First-principles data

Formula & Case & Theory & ECN(N) & Average first-shell bond length of N [Å] & ECN(O) & Average first-shell bond length of O [Å] \\
\hline
Al$_{0.67}$Sc$_{0.33}$N in the zinc blende structure with calcium occupying 4.17% of the cation sites and oxygen 4.17% of the anion sites & unstressed, disorder represented by a single Al$_{30}$Sc$_{16}$Ca$_{2}$N$_{46}$O$_{2}$ quasirandom cell & r2SCAN+rVV10 & 3.8 & 1.956 & 3.4 & 1.985 \\